SnMg4Si3N8 in C2, neutral antisite Sn on the Mg sublattice (site 1 of 3), simulation box of 32 atoms
functional: HSE06@PBE
calculated widest gap near the Fermi level: 2.099 eV
calculated gap between filled and empty levels: 1.665 eV

Ga4TeSe2S in P3m1, substitutional Sb on the Se site (site 1 of 2), 1 in every 8 substituted
functional: DFT-HSE06
remark: doubtful
calculated widest gap near the Fermi level: 1.161 eV
net spin moment of the cell: 0.000 μB
largest spin moment on one atom: 0.122 μB